Compound; Space group; System; Functional; Remark; Highest optical phonon frequency at Γ [1/cm]
In2Ga2P3Bi; R3m; -; r²SCAN; without LO-TO splitting; 352
BeHg4Se5; I-4; -; PET-OMat-S+D3(BJ) (machine-learned potential); without LO-TO splitting; 459
ordered In1.5Al0.5S3; Cm; under an applied pressure of 4 GPa; PET-OMat-S+D3(BJ) (machine-learned potential); "doubtful; without LO-TO splitting"; 545
helium; Pm-3n; -; SevenNet-l3i5+D3(BJ) (machine-learned potential); without LO-TO splitting; 247